DFT results

Calculations on the reaction Si-H* + SiH2Cl2 → Si-SiH2Cl* + HCl (ligand exchange on a hydrogen-ended surface) on H:Si0.5Ge0.5(100)-2×1 (two H per dimer, one on each atom) (surface cell area 1.22 nm²) with transition-state theory on r²SCAN+rVV10 (remark: not checked against measurements; one random arrangement of the alloy) yield a log10(k/s⁻¹) from the adsorbed state at 300 °C of -2.9 and a log10(k/s⁻¹) from the adsorbed state at 400 °C of -0.5.

With transition-state theory on rev-vdW-DF2//r²SCAN+rVV10, we obtain for the reaction O-SiMe3* + NH3 → O-H* + SiMe3(NH2) (inhibitor's displacement; following O-H* + SiMe3(NMe2) → O-SiMe3* + HNMe2; the grafted Si is bonded to one O of the surface) on α-cristobalite SiO2(101) with 4.9 single silanols per nm² (1.63 nm² cell) (remark: not checked against measurements; a higher saddle may lie on the way) a log10(k/s⁻¹) from the adsorbed state at 300 °C of -3.2 and a log10(k/s⁻¹) from the adsorbed state at 400 °C of -1.0.

Calculations on the reaction H* + H* → H2(g) (recombinative desorption) at the two atoms of one dimer (Si-H and Si-H) on H-terminated Si(001)-(2×1) (surface cell area 2.36 nm²) with transition-state theory on HSE06-D3(BJ)//r²SCAN+rVV10 with a ωB97M-V cluster correction (remark: r2SCAN+rVV10 missed its lab check on barriers) yield a log10 of the rate coefficient for crossing the barrier, in s⁻¹, at 400 °C of -7.5, a log10 of the rate coefficient for crossing the barrier, in s⁻¹, at 600 °C of -2.7, a log10 of the rate coefficient for crossing the barrier, in s⁻¹, at 800 °C of 0.3 and a log10 of the rate coefficient for crossing the barrier, in s⁻¹, at 1000 °C of 2.4.

Calculations on the reaction MoF6 → MoF5* + F* (dissociative adsorption) on adsorbate-free Ir(111) (surface cell area 1.02 nm²) with transition-state theory on r²SCAN+rVV10 (remark: this method missed its lab check on barriers; a lower path may exist; other bonds change too) yield a log10(k/s⁻¹) from the adsorbed state at 100 °C of 5.6, a log10(k/s⁻¹) from the adsorbed state at 200 °C of 6.8, a log10(k/s⁻¹) from the adsorbed state at 300 °C of 7.7 and a log10(k/s⁻¹) from the adsorbed state at 400 °C of 8.2.

Calculations on the reaction NH2* + H* → NH3(g) (recombinative desorption) at two neighbouring top atoms (Ga-NH2 and Ga-H) on +1.5% in-plane-strained GaN(0001) surface covered with H apart from the reacting site (0.75 ML H coverage, 1.08 nm² surface cell) with transition-state theory on RPBE//r²SCAN+rVV10 (remark: r2SCAN+rVV10 missed its lab check on barriers; the products lie above the transition state) yield a log10 of the rate coefficient for crossing the barrier, in s⁻¹, at 700 °C of 6.7, a log10 of the rate coefficient for crossing the barrier, in s⁻¹, at 900 °C of 7.7 and a log10 of the rate coefficient for crossing the barrier, in s⁻¹, at 1100 °C of 8.5.

Calculations on the reaction C (second layer) + Si (top layer) → C (top layer) + Si (second layer) (direct exchange between the top two layers; the two bonded atoms swap places directly, with no adatom or vacancy to help) on bare Si(001)-(2×1) surface, biaxial strain −3.0% (surface cell area 2.22 nm²) with transition-state theory on rev-vdW-DF2//r²SCAN+rVV10 (remark: not checked against measurements; a bare dimer is flat rather than buckled in some state; its electronic state is in doubt) yield a log10 of the rate coefficient for crossing the barrier, in s⁻¹, at 400 °C of -6.5, a log10 of the rate coefficient for crossing the barrier, in s⁻¹, at 600 °C of -1.9, a log10 of the rate coefficient for crossing the barrier, in s⁻¹, at 800 °C of 0.9 and a log10 of the rate coefficient for crossing the barrier, in s⁻¹, at 1000 °C of 2.8.

Calculations on the reaction Ga (second layer) + Si (top layer) → Ga (top layer) + Si (second layer) (direct exchange between the top two layers; the two bonded atoms swap places directly, with no adatom or vacancy to help) on clean Si(001)-2×1 (2.36 nm² cell) with transition-state theory on RPBE//r²SCAN+rVV10 (remark: not checked against measurements; a bare dimer is flat rather than buckled in some state; its electronic state is in doubt) yield a log10 of the rate coefficient for crossing the barrier, in s⁻¹, at 400 °C of 6.5, a log10 of the rate coefficient for crossing the barrier, in s⁻¹, at 600 °C of 8.1, a log10 of the rate coefficient for crossing the barrier, in s⁻¹, at 800 °C of 9.1 and a log10 of the rate coefficient for crossing the barrier, in s⁻¹, at 1000 °C of 9.8.

With transition-state theory on ωB97M-V//r²SCAN+rVV10, we obtain for the ligand transfer F* + TiCl4 → Cl* + TiFCl3, which hands Cl to a top La atom (originally bonded to 9 F) on LaF3 (0001) (surface unit cell of 1.33 nm²) (remark: r2SCAN+rVV10 missed its lab check on barriers; a higher saddle may lie on the way; other bonds change too; the products lie above the transition state; the saddle may be that of another motion) a log10(k/s⁻¹) from the adsorbed state at 150 °C of 7.3, a log10(k/s⁻¹) from the adsorbed state at 250 °C of 8.2 and a log10(k/s⁻¹) from the adsorbed state at 350 °C of 8.9.

Calculations on the ligand transfer O* + Hacac → O-H* + acac*, which hands acac to a top In atom (originally bonded to 5 O) on bare bixbyite In2O3(111) (1.78 nm² cell) with transition-state theory on r²SCAN+rVV10 (remark: not checked against measurements) yield a log10(k/s⁻¹) from the adsorbed state at 150 °C of 10.9, a log10(k/s⁻¹) from the adsorbed state at 250 °C of 11.3 and a log10(k/s⁻¹) from the adsorbed state at 350 °C of 11.6.

With transition-state theory on HSE06-D3(BJ)//r²SCAN+rVV10 with a ωB97M-V cluster correction, we obtain for the reaction SiHCl3(g) → SiHCl2* + Cl* (dissociative adsorption) at the two atoms of one dimer (bare Ge and bare Ge) on otherwise H-covered Si0.75Ge0.25(001)-2×1, strained to the lattice of Si (−1.0%) (2.36 nm² cell) (remark: r2SCAN+rVV10 missed its lab check on barriers; one random arrangement of the alloy) a log10(k/s⁻¹) from the adsorbed state at 800 °C of 9.3 and a log10(k/s⁻¹) from the adsorbed state at 1000 °C of 9.7.

Calculations on the etch step *Hf + *OH + HF(g) → *Hf-F + H2O(g) (HF turning OH into H2O) on amorphous HfO2 with 6.7 OH per nm² (1.19 nm² cell) with transition-state theory on RPBE//r²SCAN+rVV10 (remark: not checked against measurements; one patch of a glass that a learned potential made; other bonds change too; the products lie above the transition state) yield a log10 of the unimolecular rate constant in s⁻¹ at 25 °C, intermediate to transition state of 10.0, a log10 of the unimolecular rate constant in s⁻¹ at 250 °C, intermediate to transition state of 11.3 and a log10 of the unimolecular rate constant in s⁻¹ at 600 °C, intermediate to transition state of 12.1.

With transition-state theory on r²SCAN+rVV10, we obtain for the reaction O-SnMe3* + H2O → O-SnMe2(OH)* + CH4 (co-reactant's ligand exchange; following O-H* + SnMe4 → O-SnMe3* + CH4; the grafted Sn is bonded to one O of the surface) on non-crystalline InGaZnO4 with 6.9 surface OH per nm² (surface cell area 1.16 nm²) (remark: this method missed its lab check on barriers; a lower path may exist; one patch of a glass that a learned potential made) a log10(k/s⁻¹) from the adsorbed state at 300 °C of -0.9 and a log10(k/s⁻¹) from the adsorbed state at 400 °C of 1.1.